Simulation summary

With rev-vdW-DF2//r2SCAN+rVV10, we obtain for the reaction MoO2Br* + H2 → (MoO2Br·H2)* (with its H-H bond parted) on amorphous MoO3 slab with 4.1 OH per nm², standing in for the native oxide on Mo, on which O-H* + MoO2Br2 → O-MoO2Br* + HBr has taken place (supercell area of 1.46 nm²) (remark: not checked against measurements; one patch of a glass that a learned potential made; the path was followed in a higher electronic state; the precursor's own reaction is doubtful) an E(adsorbed products) − E(separated reactants) of -0.58 eV.

With r2SCAN+rVV10, we obtain for the reaction Hf(NMe2)4 → C8H23HfN4* + H* (by C-H scission; Hf(NMe2)4 = tetrakis(dimethylamido)hafnium) at a full inhibitor layer of pinacolborane (bound by HBpin → BC6H12O2* + ½ H2; 2.7 per nm²) on bare tungsten(110) (supercell area of 1.48 nm²) (remark: not checked against measurements; a product has no bond to the surface, and might desorb) an E(adsorbed products) − E(separated reactants) of 0.03 eV.

With transition-state theory on r2SCAN+rVV10, we obtain for the reaction F* + MoOCl4 → Cl* + MoOFCl3 on amorphous HfO2 with 6.7 F per nm² (1.19 nm² cell, gas at 10 Pa) (remark: not checked against measurements; one patch of a glass that a learned potential made; the slab has a lower form; with estimated vibrations) an Arrhenius desorption energy E_des of the gaseous product, T = 250 °C of 1.52 eV, a log10 of the pre-exponential factor for product desorption in s⁻¹ at 250 °C of 18.4 and a log10 of the rate coefficient for desorption of the gaseous product in s⁻¹ at 250 °C of 3.8.

With transition-state theory on optB88-vdW//r2SCAN+rVV10, we obtain for the reaction Mo(NtBu)2(NMe2)2 → Mo(NtBu)2(NMe2)* + NMe2* (Mo(NtBu)2(NMe2)2 = bis(tert-butylimido)bis(dimethylamido)molybdenum) on bare cobalt(0001) (1.47 nm² supercell, gas pressure 10 Pa) (remark: r2SCAN+rVV10 missed its lab check on sticking probabilities; crowded by its periodic images; from a constrained structure, not a true saddle; with estimated vibrations) a log10 of the net turnover frequency in s⁻¹ at 150 °C, neglecting competing reactions of 4.2, a log10 of the net turnover frequency in s⁻¹ at 250 °C, neglecting competing reactions of 4.1, a log10 of the net turnover frequency in s⁻¹ at 350 °C, neglecting competing reactions of 4.1 and a log10 of the net turnover frequency in s⁻¹ at 450 °C, neglecting competing reactions of 3.6.

Calculations on an inhibitor layer of aniline (bound by aniline → C6H6N* + H*) on bare CoSi2(111), ending in a Si-Co-Si trilayer (1.10 nm² cell, 0.9 molecules per nm²) with r2SCAN+rVV10 yield a vdW surface coverage fraction of 0.32, a diameter of the largest opening between the molecules of 5.8 angstrom and a mean molecular height above the surface, measured to the topmost atom of 5.0 angstrom.

Calculations on the reaction [C6H6N]* + WOCl4 → Cl* + [C6H6N]WOCl3 at a full inhibitor layer of aniline (bound by aniline + OH* → C6H6N* + H2O; 4.5 per nm²), less one molecule per cell, on amorphous Al2O3 with 7.2 OH per nm² (1.11 nm² cell) with HSE06-D3(BJ)//r2SCAN+rVV10 (remark: not checked against measurements; from a constrained structure, not a true saddle; one patch of a glass that a learned potential made; the slab has a lower form) yield a transition-state energy referenced to the reactants at infinite separation of 0.14 eV.

Calculations on the reaction Ru(dmbd)(CO)3 → Ru(dmbd)(CO)2* + CO (Ru(dmbd)(CO)3 = tricarbonyl(2,3-dimethylbutadiene)ruthenium) on hydroxylated rutile SnO2 (110) slab with 4.7 terminal OH/nm² and 4.7 bridging OH/nm² (supercell area of 1.29 nm²) with r2SCAN+rVV10 (remark: sensitive to the slab's thickness) yield a Ru–O separation at the saddle point for the bond that forms of 2.39 angstrom, a Ru–C separation at the saddle point for the bond that breaks of 2.65 angstrom, a lower limit of the transition-state imaginary frequency of 37 cm⁻¹ and a zero-point vibrational energy (ZPVE) correction to the transition-state energy vs separated reactants of -0.03 eV.

With transition-state theory on optB88-vdW//r2SCAN+rVV10 (no better than guessing on published processes), we obtain for the initial uptake of tricarbonyl(trimethylenemethane)ruthenium with no inhibitor on Si(100)-(2×1), with one NH2 and one H on each dimer, and every NH2 on the same side of the row versus amorphous SiO2 with 4.1 OH per nm² (precursor partial pressure 10 Pa) (remark: r2SCAN+rVV10 missed its lab check on sticking probabilities; first steps on ideal surfaces, not a film's selectivity; one patch of a glass that a learned potential made; the limits are for a further step that takes 1 s or no time; the reference surface relaxed to a lower form; the slab has a lower form; this approach missed its lab check on selectivity) a lower-bound log10 rate selectivity, uptake on nitrided Si over uptake on SiO2, at 150 °C of -12.1, a lower-bound log10 rate selectivity, uptake on nitrided Si over uptake on SiO2, at 250 °C of -9.6, a lower-bound log10 rate selectivity, uptake on nitrided Si over uptake on SiO2, at 350 °C of -7.8, a decimal logarithm of the nitrided Si over SiO2 uptake rate ratio, upper bound, at 150 °C of -6.1, a decimal logarithm of the nitrided Si over SiO2 uptake rate ratio, upper bound, at 250 °C of -2.8 and a decimal logarithm of the nitrided Si over SiO2 uptake rate ratio, upper bound, at 350 °C of -0.3.

With transition-state theory on rev-vdW-DF2//r2SCAN+rVV10, we obtain for the reaction O-H* + HfCl4 → O-HfCl3* + HCl at a full inhibitor layer of aniline (bound by aniline + OH* → C6H6N* + H2O; 3.3 per nm²), less one molecule per cell, on hydroxylated hexagonal La2O3(0001), with 10.0 OH per nm² (1.20 nm² cell, gas at 10 Pa) (remark: not checked against measurements; from a constrained structure, not a true saddle; the slab has a lower form; the surface has many forms, and lower ones may exist; the true top may be higher; with estimated vibrations) a log10 of the net turnover frequency in s⁻¹ at 150 °C, neglecting competing reactions of 4.2, a log10 of the net turnover frequency in s⁻¹ at 250 °C, neglecting competing reactions of 4.1 and a log10 of the net turnover frequency in s⁻¹ at 350 °C, neglecting competing reactions of 4.1.

Calculations on MoO2Cl2 adsorbed on a full inhibitor layer of CF3C2H4SH (bound by CF3C2H4SH → C3H4SF3* + ½ H2; 5.9 per nm²), less one molecule per cell, on bare Mo(110) (1.54 nm² cell) with rev-vdW-DF2//r2SCAN+rVV10 (remark: not checked against measurements; it binds more strongly between the inhibitors; the reference layer relaxed to a lower form) yield a molecular E_ads, negative for exothermic adsorption of -0.32 eV.

With optB88-vdW//r2SCAN+rVV10, we obtain for the reaction [C5H4N]* + MoCl5 → Cl* + [C5H4N]MoCl4* at a full inhibitor layer of pyridine (bound by pyridine → C5H4N* + ½ H2; 5.2 per nm²) on bare TaN(100), cubic phase, distorted (supercell area of 1.54 nm²) (remark: not checked against measurements; a structure isn't fully relaxed; from a constrained structure, not a true saddle; the ideal slab's distortion is peculiar to this cell; the reference layer relaxed to a lower form) a transition-state energy referenced to the reactants at infinite separation of 2.83 eV.

With transition-state theory on r2SCAN+rVV10, we obtain for bis(ethylbenzene)molybdenum adsorbed on hydrogen-terminated 4H-SiC(0001) surface with one H bonded to each topmost Si (0.98 nm² supercell, gas pressure 10 Pa) (remark: not checked against measurements; a structure isn't fully relaxed; crowded by its periodic images; on the hexagonally stacked one of this polytype's two terraces) a log10(θ) at adsorption-desorption equilibrium for the intact molecule, 250 °C, reactions ignored of -7.5.

Calculations on the reaction Ru(PhEt)(Et-chd) → Ru(Et-chd)* + PhEt* (Ru(PhEt)(Et-chd) = (1-ethyl-1,4-cyclohexadiene)(ethylbenzene)ruthenium) on bare copper(111) (supercell area of 1.48 nm²) with rev-vdW-DF2//r2SCAN+rVV10 (remark: not checked against measurements) yield an E(adsorbed products) − E(separated reactants) of -1.15 eV.

With transition-state theory on optB88-vdW//r2SCAN+rVV10, we obtain for the reaction Ru(PhEt)(Et-chd·H)* + H2 → RuH(PhEt)* + Et-chd·H2 on β-Si3N4(0001) with 6.0 OH and 6.0 NH per nm², carrying the product of O-H* + Ru(PhEt)(Et-chd) → O-Ru(PhEt)(Et-chd·H)* (1.50 nm² supercell, gas pressure 10 Pa) (remark: not checked against measurements; a lower path may exist; the slab has a lower form) a log10 of the net turnover frequency in s⁻¹ at 150 °C, neglecting competing reactions of -6.1, a log10 of the net turnover frequency in s⁻¹ at 250 °C, neglecting competing reactions of -4.4, a log10 of the net turnover frequency in s⁻¹ at 350 °C, neglecting competing reactions of -3.2 and a log10 of the net turnover frequency in s⁻¹ at 450 °C, neglecting competing reactions of -2.3.

With rev-vdW-DF2//r2SCAN+rVV10, we obtain for HfCl4 adsorbed on a full inhibitor layer of 3-hexyne (bound by hexyne + H* → C6H11*; 2.7 per nm²), less one molecule per cell, on OH-terminated a-WO3 (4.1 OH/nm²) as a model for tungsten native oxide (supercell area of 1.46 nm²) (remark: not checked against measurements; one patch of a glass that a learned potential made; the adsorbed precursor has a lower state, perhaps behind a barrier) a molecular E_ads, negative for exothermic adsorption of -0.73 eV.

With transition-state theory on r2SCAN+rVV10, we obtain for H2 adsorbed on amorphous Ta2O5 with 4.7 OH per nm², carrying the product of O-H* + MoCp2H2 → O-MoH(C5H5)2* + H2 (1.27 nm² cell) (remark: not checked against measurements; one patch of a glass that a learned potential made; the precursor's own reaction is doubtful; the slab has a lower form) a common logarithm of k_des in s⁻¹ for the molecularly adsorbed species leaving intact at 350 °C of 13.0 and a common logarithm of k_des in s⁻¹ for the molecularly adsorbed species leaving intact at 450 °C of 13.0.

With rev-vdW-DF2//r2SCAN+rVV10, we obtain for the reaction Mo(CO)6 → Mo(CO)5* + CO* at a full inhibitor layer of 3-hexyne (bound by hexyne → C6H9* + ½ H2; 2.8 per nm²) on clean TiN(100) surface (supercell area of 1.78 nm²) (remark: not checked against measurements; from a constrained structure, not a true saddle) a transition-state energy referenced to the reactants at infinite separation of 1.00 eV and an ETS(inhibited) − ETS(uninhibited), each at its best site of 1.57 eV.

With transition-state theory on HSE06-D3(BJ)//r2SCAN+rVV10, we obtain for the reaction Ru(tmm)(CO)3 → Ru(tmm)(CO)2* + CO (Ru(tmm)(CO)3 = tricarbonyl(trimethylenemethane)ruthenium) on (110)-oriented silicon terminated with one hydrogen per topmost surface atom (1.25 nm² supercell, gas pressure 10 Pa) (remark: not checked against measurements) a log10 of the rate coefficient for desorption of the gaseous product in s⁻¹ at 250 °C of 12.7.

With transition-state theory on r2SCAN+rVV10, we obtain for the reaction HfCl4 → HfCl3* + Cl* at a full inhibitor layer of aniline (bound by aniline → C6H6N* + ½ H2; 3.4 per nm²), less one molecule per cell, on bare W-terminated WC(0001) (0.88 nm² supercell, gas pressure 10 Pa) (remark: not checked against measurements; from a constrained structure, not a true saddle; the layer has a lower form; with estimated vibrations) a lg(k_rev/s⁻¹), T = 250 °C of 10.7 and a log10 of the reaction probability at 250 °C of 0.0.

Calculations on H2 adsorbed on hydroxylated monoclinic ZrO2(-111), with 4.5 bridging OH per nm², carrying the product of O-H* + Ru(dmpd)2 → O-Ru(dmpd)* + Hdmpd (supercell area of 1.33 nm²) with optB88-vdW//r2SCAN+rVV10 (remark: not checked against measurements; includes a rearrangement of the surface; the precursor's own reaction is doubtful) yield a molecular E_ads, negative for exothermic adsorption of -0.27 eV.

Calculations on the reaction MoO2(acac)2 → C10H13MoO6* + H* (by C-H scission; MoO2(acac)2 = bis(acetylacetonato)dioxomolybdenum) on bare Ru(0001) (1.57 nm² cell, gas at 10 Pa) with transition-state theory on rev-vdW-DF2//r2SCAN+rVV10 (remark: this method missed its lab check on sticking probabilities; a bond of the adsorbed molecule is much longer than in the gas; a structure isn't fully relaxed) yield a log10 of the net turnover frequency in s⁻¹ at 150 °C, neglecting competing reactions of 4.2, a log10 of the net turnover frequency in s⁻¹ at 250 °C, neglecting competing reactions of 4.1, a log10 of the net turnover frequency in s⁻¹ at 350 °C, neglecting competing reactions of 4.1 and a log10 of the net turnover frequency in s⁻¹ at 450 °C, neglecting competing reactions of 4.0.

Calculations on the reaction [C6H6N]* + Ru(EtCp)2 → EtCp* + [C6H6N]Ru(EtCp) (Ru(EtCp)2 = bis(ethylcyclopentadienyl)ruthenium) at a full inhibitor layer of aniline (bound by aniline + OH* → C6H6N* + H2O; 4.9 per nm²) on hydroxylated wurtzite ZnO(0001), with 5.6 bridging OH per nm² (1.44 nm² cell, gas at 10 Pa) with transition-state theory on optB88-vdW//r2SCAN+rVV10 (remark: not checked against measurements; a surface atom is drawn up, over an unknown barrier; from a constrained structure, not a true saddle; the polar slab has an unscreened field; with estimated vibrations) yield an activation energy of the reaction from the adsorbed state, from the local Arrhenius slope at 250 °C of 5.51 eV, a common logarithm of the forward reaction rate coefficient (per second, from the adsorbed state) at 250 °C of -39.5 and a log10 of the reaction probability at 250 °C of -49.4.

With transition-state theory on r2SCAN+rVV10, we obtain for MoOCl4 adsorbed on amorphous InGaZnO4 with 6.9 OH/nm² (supercell area of 1.16 nm²) (remark: not checked against measurements; includes a rearrangement of the surface; one patch of a glass that a learned potential made; the adsorbed molecule has a nearly broken bond; the slab has a lower form) an Ea(molecular desorption, 250 °C) in the Arrhenius rate law of 2.54 eV, a log10 of the frequency factor for molecular desorption in s⁻¹ at 250 °C of 17.7, a common logarithm of k_des in s⁻¹ for the molecularly adsorbed species leaving intact at 150 °C of -12.6, a common logarithm of k_des in s⁻¹ for the molecularly adsorbed species leaving intact at 250 °C of -6.8, a common logarithm of k_des in s⁻¹ for the molecularly adsorbed species leaving intact at 350 °C of -2.9 and a common logarithm of k_des in s⁻¹ for the molecularly adsorbed species leaving intact at 450 °C of 0.0.

Calculations on HfCl4 adsorbed on a full inhibitor layer of 3-hexyne (bound by hexyne + H* → C6H11*; 2.8 per nm²), less one molecule per cell, on wurtzite CoO(0001) with 5.7 bridging OH per nm² (a model of native cobalt oxide) (1.40 nm² supercell, gas pressure 10 Pa) with transition-state theory on r2SCAN+rVV10 (remark: not checked against measurements; with estimated vibrations) yield a log10(θ) at adsorption-desorption equilibrium for the intact molecule, 250 °C, reactions ignored of 0.0.